The band of the Si-H stretch of SiH bonded to three Si (one mode per cell) at the reacting site after the step Ge2H6(g) → Ge2H5* + H* (at neighbouring atoms of two dimers in one row (bare Si and bare Ge)) on clean 2×1-reconstructed Si(001) surface (2.4 nm² cell) was studied in r2SCAN+rVV10 (remark: not checked against measurements; the product may have lower forms), where its infrared intensity (per cell, field normal to the surface) equals 10 km/mol.

The band of the Mo-C stretch of C bonded to three Mo, O and W (mixed with the skeletal bend at C bonded to O and W; skeletal bend at W bonded to five C and four Mo; the higher in wavenumber of 2 such; one mode per cell) at the reacting site after the step W(CO)6 → W(CO)5* + CO* on bare Mo(110) (1.1 nm² cell) was studied in PBEsol (remark: not checked against measurements; the product may have lower forms), where its infrared intensity (per cell, field normal to the surface) equals 0.3 km/mol.

Within r2SCAN+rVV10, the band of the umbrella of CH3 bonded to C (2 modes per cell) at the reacting site before the step O-AlMe(OiPr)* + H2O → O-Al(OH)(OiPr)* + CH4 (earlier: AlMe2(OiPr) monomer binds at O-H and loses Me as CH4) on amorphous InGaZnO4 with a surface OH density of 6.9 nm⁻² (1.2 nm² cell) (remark: not checked against measurements; one small patch, and a learned potential made the glass) is found to have an infrared intensity (per cell, field normal to the surface) of 5.6 km/mol.

The band of the symmetric C-H stretch of CH3 bonded to C (2 modes per cell) at the reacting site after the step ZnEt2 → ZnEt* + Et* on bare Ru(0001) (1.0 nm² cell) was studied in PBEsol (remark: not checked against measurements; the product may have lower forms), where its infrared intensity (per cell, field normal to the surface) equals 20 km/mol.

Within PBEsol, the band of the Si-O stretch of O bonded to Mo and Si (mixed with the symmetric Mo-O stretch of O bonded to Mo; Mo-O stretch of O bonded to Mo and Si; one mode per cell) at the reacting site after the step O-SiMe3* + MoO2Cl2 → O-MoO2Cl* + SiMe3Cl (earlier: SiMe3(NMe2) binds at O-H and loses NMe2 as HNMe2) on α-cristobalite SiO2(101) surface with 4.9 single silanol groups per nm² (1.6 nm² cell) (remark: not checked against measurements; the product may have lower forms; rough, from few k-points) is found to have an infrared intensity (per cell, summed over both in-plane directions) of 120 km/mol.

Within rev-vdW-DF2, the band of the rock of CH3 bonded to N (the highest in wavenumber of 3 such; one mode per cell) at the reacting site after the step SiMe3(NMe2) → SiMe3* + NMe2* on pristine W(110) (1.1 nm² cell) (remark: not checked against measurements; the product may have lower forms) is found to have an infrared intensity (per cell, field normal to the surface) of 3.6 km/mol.

The band of the bend of CH bonded to two C and Hf (mixed with the C-C stretch of CH bonded to two C and Hf; C-C stretch of CH3 bonded to C; the highest in wavenumber of 5 such; one mode per cell) at the reacting site after the step N-H* + Hf(MeCp)2Me(OMe) → N-Hf(MeCp)2(OMe)* + CH4 on NH2/NH-terminated β-Si3N4(0001) (6.0 NH2 nm⁻², 6.0 NH nm⁻²) (1.5 nm² cell) was studied in rev-vdW-DF2 (remark: not checked against measurements; the product may have lower forms), where its infrared intensity (per cell, field normal to the surface) equals 0.6 km/mol.

Within r2SCAN+rVV10, the band of the O-H stretch of hydrogen-bonded OH bonded to two Hf (one mode per cell) at the reacting site before the step O-H* + O-MoO2Cl* → (O)2MoO2* + HCl (earlier: MoO2Cl2 binds at O-H and loses Cl as HCl) on hydroxylated m-HfO2(001) with 7.6 bridging OH/nm² (1.1 nm² cell) (remark: not checked against measurements) is found to have an infrared intensity (per cell, field normal to the surface) of 2.6 km/mol.

Within PBEsol, the band of the Al-O stretch of O bonded to Al and Mo (mixed with the Mo-O stretch of O bonded to Al and Mo; one mode per cell) at the reacting site after the step MoO2Cl2 → MoO2Cl* + Cl* on uncovered AlN(10-10) (0.9 nm² cell) (remark: not checked against measurements; the product may have lower forms; rough, from few k-points) is found to have an infrared intensity (per cell, summed over both in-plane directions) of 2.0 km/mol.

Within PBEsol, the band of the antisymmetric deformation of CH3 bonded to Si (mixed with the antisymmetric deformation of CH3 bonded to N; 4 modes per cell) at the reacting site before the step O-H* + O-SiMe2(NMe2)* → (O)2SiMe2* + HNMe2 (earlier: SiMe2(NMe2)2 binds at O-H and loses NMe2 as HNMe2) on hydroxylated α-Al2O3(0001) slab bearing 15.3 bridging OH per square nanometer of surface (1.4 nm² cell) (remark: not checked against measurements) is found to have an infrared intensity (per cell, field normal to the surface) of 0.1 km/mol.

The band of the rock of CH3 bonded to N (the 3rd highest in wavenumber of 3 such; one mode per cell) at the reacting site after the step SiMe3* → SiMe2* + Me* (earlier: SiMe3(NMe2) dissociates at its bond to NMe2) on bare Ir(111) (1.0 nm² cell) was studied in rev-vdW-DF2 (remark: not checked against measurements; the product may have lower forms), where its infrared intensity (per cell, field normal to the surface) equals 0.0 km/mol.

Within rev-vdW-DF2, the band of the torsion of CH3 bonded to N (one mode per cell) at the reacting site after the step SiMe3* → SiMe2* + Me* (earlier: SiMe3(NMe2) dissociates at its bond to NMe2) on pristine Al(111) (1.1 nm² cell) (remark: not checked against measurements; the product may have lower forms) is found to have an infrared intensity (per cell, field normal to the surface) of 0.2 km/mol.